Calculated properties

Within rev-vdW-DF2, the band of the bend of OH bonded to Si (one mode per cell) at the reacting site after the step O-SiMe3* + GaMe3 → O-GaMe2* + SiMe4 (earlier: SiMe3(NMe2) binds at O-H and loses NMe2 as HNMe2) on α-cristobalite SiO₂(101) surface with 4.9 single silanol groups per nm² (1.6 nm² cell) (remark: such values missed their lab check in r2SCAN+rVV10; the product may have lower forms) is found to have an ω_harm of 1019 cm^-1.